First-principles data

Ca2InTaO6 (P21/c) by HSE06 → calculated direct gap Eg^dir 5.90 eV, crystallographic density Dx 6.28 g/cc, energy relative to competing phases -8 meV atom⁻¹
SiPN3 (P21) by G0W0 from r2SCAN, before the exciton → calculated G₀W₀ quasiparticle gap (excitonic effects neglected) 6.72 eV
MgV4O10 (P-1) by r2SCAN+U → formation energy -2.46 eV atom⁻¹
Th3N4 (R-3m) by r2SCAN with independent particles and HSE06's gap, where absorption reaches 1 per μm (remark: by direct transitions alone, 0.74 eV above the indirect gap) → photon energy at α = 1 × 10⁴ cm⁻¹ 3.13 eV
La4Pt2Bi (I-42d) by r2SCAN+rVV10, for the best-conducting or the mean polarisation (remark: above a zero of ε1 at 0.67 eV that is too damped to count) → ħω_p of the lowest plasmon (most conductive polarisation or polarisation average) 11.75 eV
Na3CuO2 (P42/mnm) by r²SCAN → magnetic moment per atom 0.00 μB/atom
BaCuTeF (P4/nmm) by r²SCAN → crystallographic density Dx 6.27 g/cc, energy relative to competing phases -10 meV atom⁻¹, cohesive energy 4.41 eV atom⁻¹
arsenopyrite-type FeAsTe by r²SCAN → r2SCAN Boltzmann-transport lattice thermal conductivity κl along the best-conducting direction at 300 K 19.57 W/mK
TiNb4C4 (I4/m) by r²SCAN → modulus of rigidity (G) 152 GPa, modulus of elasticity 375 GPa
Ag2MgSiSe4 (I-4) by r²SCAN → crystallographic density Dx 4.82 g/cc, energy relative to competing phases 17 meV atom⁻¹, cohesive energy 3.40 eV atom⁻¹
tetragonal AgInS2 by r2SCAN+rVV10 → formation energy -0.56 eV atom⁻¹
RbSb (P212121) by r2SCAN with independent particles and HSE06's gap, where absorption reaches 1 per μm → photon energy at α = 1 × 10⁴ cm⁻¹ 1.12 eV
Mg4HgS5 (R3m) by r²SCAN → r2SCAN Boltzmann-transport lattice thermal conductivity κl along the best-conducting direction at 300 K 9.06 W/mK
Ni3GaTe2 (P63/mmc) by r2SCAN+rVV10, harmonic → ω_min at cell-doubling q-points (r2SCAN, negative if imaginary) 14 cm⁻¹, highest zone-centre mode frequency from r²SCAN, neglecting LO–TO splitting 319 cm⁻¹, lowest zone-centre optical mode frequency calculated with r2SCAN (negative if imaginary) 20 cm⁻¹, avg. phonon freq. (DFT, r2SCAN) 160 cm⁻¹, E_ZPE (r2SCAN) 29.8 meV atom⁻¹, upper-to-lower edge frequency ratio of the lowest phonon band gap (r2SCAN, 1 if no gap) 1.09
NiCrTe4 (C2/m) by r²SCAN → largest atom-resolved magnetic moment 2.96 Bohr magnetons, saturation magnetization 0.00 T, unsigned degree of spin polarisation at EF 0.00 %, energy of the lowest non-ferromagnetic order relative to the ferromagnetic state -32 meV per magnetic atom
PtS2 (R-3m) by TASK → calculated direct–fundamental bandgap difference (TASK) 0.20 eV
SrPd2Si2 (I4/mmm) by r²SCAN → electrical resistivity of a square nanowire 8 nm wide at 300 K (r2SCAN, with any SOC correction) 28.6 μΩ cm, electron transport relaxation time τtr at 300 K (Drude model, r2SCAN, incl. any SOC correction) 7.3 fs, phonon-limited resistivity at 77 K from the Ziman formula (r2SCAN, including any spin-orbit correction) 3.85 μΩ cm, r2SCAN plasma frequency 5.40 eV, relative increase in electron-phonon resistivity with temperature at 300 K in r²SCAN (spin-orbit correction included, if any) 0.364 % per K, r2SCAN electrical resistivity anisotropy ratio (max/min, including any SOC correction) 1.39
Cu3MgV4O14 (P1) by r2SCAN+U → phonon mean free path at 50% cumulative lattice thermal conductivity at 300 K (BTE, r2SCAN+U) 4.3 nm, r2SCAN+U BTE 4ph share of heat-carrying phonon scattering at T = 300 K 33.2 %
CoBe2 (Cmcm) by r²SCAN → bulk modulus K 185 GPa
Ga2AlN3 (Cmc21), temperature: 300, grain: 20 by r²SCAN → r2SCAN Boltzmann-transport lattice thermal conductivity κl along the best-conducting direction at 300 K 123.09 W/mK, mean κ_lat at 300 K with no phonon–isotope scattering (r2SCAN phonon BTE) 125.27 W/mK, fractional four-phonon contribution to the inverse lifetime of heat-carrying phonons at 300 K from Boltzmann transport theory at the r2SCAN level 2.5 %, cutoff MFP giving half of the total lattice thermal conductivity at 300 K by the BTE with the r2SCAN meta-GGA 647.5 nm, lattice thermal conductivity κa at 300 K from r2SCAN BTE calculations 111.56 W/mK, κph(300 K) parallel to b from the Peierls–Boltzmann equation at the r²SCAN level 120.15 W/mK
CaAs2O6 (P63/mcm) by r²SCAN → magnetic moment per atom 0.00 μB/atom
HfVO4 (P2/c) by Meep, on r2SCAN+U with the gap of HSE06 → WGP ER (λ = 365 nm) 0.6 dB, wire-grid polarizer transmittance at 365 nm 95 %
SrGd2O4 (Pnma) by HSE06 → calculated direct gap Eg^dir 5.07 eV, calculated Eg (with SOC) 5.04 eV
Pt7Ag4 (C2/m) by r²SCAN → modulus of rigidity (G) 55 GPa, modulus of elasticity 150 GPa